scheelite-type GeHfO4 | r²SCAN | electronic permittivity by r2SCAN 4.33